clean C54-TiSi2(001), surface Ti atom (bonded to 8 Si, and to F of the adsorbate; level with the adsorbate-free surface's top heavy atom) beside intact adsorbed CHF3, θ = 0.64 nm⁻²
functional: r²SCAN on r²SCAN+rVV10 geometries
remark: the thin slab distorts; the surface is metastable, as it has a lower form
net Bader charge of the titanium atom in the ground state: 1.28 e
Q_Bader of Ti (final state, incl. core-hole charge): 0.88 e

bare (100) face of TiN, surface Ti atom (bonded to 5 N, and to O of the adsorbate; 0.2 Å above the adsorbate-free surface's top heavy atom) beside intact adsorbed OH, θ = 0.86 nm⁻²
functional: r²SCAN on r²SCAN+rVV10 geometries
net Bader charge of the titanium atom in the ground state: 2.03 e
Q_Bader of Ti (final state, incl. core-hole charge): 1.66 e